First-principles data

Gd2Ag2Zn in P4/mbm, tetragonal
functional: r2SCAN
net magnetic moment μ: 3.24 Bohr magnetons per atom